DFT results

PBEsol on r2SCAN+rVV10 geometries run on substrate-free HfO2 film 6 cation layers thick, cut parallel to the (-111) plane of the monoclinic P21/c crystal, bare, doped with 1 Mg for Hf and 1 O vacancy per 44 Å² cell, dopants in the second cation layer (remark: the same calculation in r2SCAN+rVV10 missed its lab check; includes a move of the O vacancy to the surface) finished: segregation energy from the film's middle (negative if favorable) = -0.656 eV per Mg
one-shot HSE06 on r2SCAN+rVV10 orbitals and geometries run on unsupported 6-cation-layer slab model of the rutile (P42/mnm) TiO2 (110) surface, 2×1 cell, bare, doped with 1 Mg for Ti and 1 O vacancy per 38 Å² cell, dopants in the outermost cation layer (remark: the same calculation in r2SCAN+rVV10 missed its lab check) finished: segregation energy from the film's middle (negative if favorable) = -0.248 eV per Mg